Calculated properties

| Compound | Symmetry | System | Functional | ZPL energy for hole capture by the 0 charge state [eV] | Reorganisation energy λ for hole capture by a centre of charge 0 [eV] | ⟨ħω⟩ (h⁺ capture, initial q = 0) [meV] | Lower bound on the Huang–Rhys factor S for hole capture in charge state 0 | Classical NMP hole-capture barrier (initial charge state 0) [eV] | Vertical emission energy for radiative hole capture by the 0 state [eV] |
|---|---|---|---|---|---|---|---|---|---|
| Li4TaNb3O12 | R3, no. 146 | W_Nb center, site 3a at 0 0 0.11 | HSE06 | 4.16 | 1.04 | 85 | 12.3 | 2.36 | 3.13 |